First-principles data

Crystal & Symmetry & Case & Theory & Remark & Result \\
\hline
alpha-quartz SiO2 & P3221 & C on Si's site next to S on O's site, charge -1, spin 1/2, about C1 symmetry, nucleus: Si with 4 O at 1.60 to 1.62 Å, 2.71 Å from the atom with the most spin & PBEsol on HSE06 geometries & a lower, rearranged state exists; the isotropic part lacks core polarization & ²⁹Si Fermi contact term -10.5 MHz; anisotropic ²⁹Si hyperfine constant b (A∥ = a + 2b) -2.10 MHz \\
HfSiO4 & I41/amd & Si on Hf's site next to a vacancy of O, charge +2 & r2SCAN meta-GGA & such values missed their lab check & mean initial-state O 1s binding energy shift of 2 atoms at 3.6 Å from the defect centre, relative to the pristine crystal 0.27 eV; mean initial-state O 1s binding energy shift of 2 atoms at 3.9 Å from the defect centre, relative to the pristine crystal 0.66 eV; initial-state ΔE$_{B}$(O 1s), defective minus perfect crystal, for a single atom 4.9 Å from the defect centre (lower signed value of 2 site types there) 0.94 eV; initial-state O 1s core-level binding energy shift relative to the pristine crystal for an atom 4.9 Å from the defect center (higher value of 2 inequivalent site types at that distance) 1.41 eV \\